Simulation summary

Compound, Space group, Case, Functional, Volume [Å³ per atom]
HfSn₂S₆, P-31m, -, rev-vdW-DF2, 23.1
cesium lead iodide dibromide (CsPbIBr₂), Cmc2₁, -, PET-OMat-S (machine-learned potential), 43.6
CoZr₄N₅, I4/m, alternating spin-up and spin-down (110) planes, DFT (PBEsol), 11.4
Mn₂Rh₃Sb, P-3m1, (0001) plane strained biaxially by -1.5%, DFT (PBEsol), 14.3